Ba2ZnAsSb (No. 36); PET-OMAD-S (machine-learned potential); volume 33.3 Å³ per atom
MgCd2S2Se (No. 107); PBEsol; volume 20.0 Å³ per atom
TaSi (No. 65); PET-OMat-S (machine-learned potential); volume 15.9 Å³ per atom
Mo2W5 (No. 166); PBEsol; volume 15.6 Å³ per atom